First-principles data

r²SCAN predicts that Cr2MoCo5 (Cmmm) has a θD from elastic constants of 567.2 K.
HSE06 gives Ag2Pt3Ti (#65) a θD from elastic constants of 268.7 K.
PBEsol predicts that SnCaTeO6 (#149) has a θD from elastic constants of 435.6 K.
PBEsol predicts that NiHf3C (#63) has a θD from elastic constants of 348.3 K.